Computed values

crystal; system; method; remark; quadrupole coupling C_Q of ¹⁷O [MHz]; field-gradient asymmetry η
amorphous InGaZnO4 (cooled at 270 K/ps); "O atom (bonded to 1 In and 3 Zn; 3.10 Å from the defect) at interstitial H (charge +1; as a hydroxyl; nearest metals Ga at 2.3 Å, Ga at 2.7 Å, Zn at 2.7 Å, In at 2.8 Å and Zn at 3.0 Å)"; r2SCAN meta-GGA; "such values missed their lab check; a learned potential made the glass"; 3.55; 0.30